First-principles data

Al$_2$NP in P3m1, No. 156, -1% biaxial strain in the (0001) plane; BLYP; volume 15.8 Å³ per atom
CeTeCl in P4/nmm, No. 129; PBEsol+U; volume 26.9 Å³ per atom
MgSr$_5$S$_6$ in C2/m, No. 12; DD-r2SCANH; calculated smallest direct gap 4.839 eV
Li3UO4 in I4/mmm; PBEsol+SOC (remark: doubtful); calculated band gap 0.00 eV
Nb$_2$ZrN$_3$ in R32, No. 155; WC; density of states within about 0.4 eV of the Fermi level 0.340 states/eV per atom
Ni$_3$W$_4$ in P6/mmm, No. 191; LDA (remark: doubtful: it includes the strain energy of another functional's geometry); formation energy 0.04 eV per atom
Sr2ZnBi2 in Cmc21; vdW-DF-cx; calculated band gap 0.18 eV
Li$_2$BaSiTe$_3$Se in Cm, No. 8; r²SCAN; hole mass (harmonic mean over directions) 0.591 m_e; shear modulus (Hill average) 15.17 GPa; Young's modulus (Hill average) 38.78 GPa; Poisson's ratio (Hill average) 0.278; longitudinal speed of sound in a polycrystal 3.349 km/s